{"formula": "zircon (ZrSiO4)", "case": "pair made of an interstitial hydrogen atom and an oxygen vacancy, charge state -2, C1 symmetry", "xc": "DFT-r2SCAN", "bond length H-Zr (the shortest at the defect, 96-site cell, one k-point) [Å]": 1.876, "net spin moment [μB]": 1}